DFT results

antipolar orthorhombic (Pbca) HfO2 with Ho on 18.8% of the cation sites and compensating vacancies on 4.69% of the O sites (stress-free, one quasi-random Hf26Ho6O61 cell) was studied in r2SCAN+rVV10 (remark: a more distorted form of the stress-free antipolar phase is lower), where its effective coordination number of Ho equals 6.6, its mean bond length of Ho equals 2.282 Å, its effective coordination number of Hf equals 6.5, its mean bond length of Hf equals 2.124 Å, its effective coordination number of O equals 3.4 and its mean bond length of O equals 2.143 Å.